DFT results

We ran HSE06 on a Si vacancy near the interface of SiO2 on Si(111) (4.0 Å into the Si from interface 1, at a site bonded to 4 Si) (remark: one site in one model; one charge is only metastable; a nearby site is lower; a lower state of another sort isn't counted; this method missed its lab check) and found that its transition level above valence band of Si (+2/+1) is -0.32 eV, its transition level below conduction band of Si (+2/+1) is 1.45 eV, its transition level above valence band of amorphous SiO2 (+2/+1) is 3.18 eV, its transition level below conduction band of amorphous SiO2 (+2/+1) is 4.30 eV, its transition level above valence band of Si (+1/0) is -0.16 eV and its transition level below conduction band of Si (+1/0) is 1.29 eV.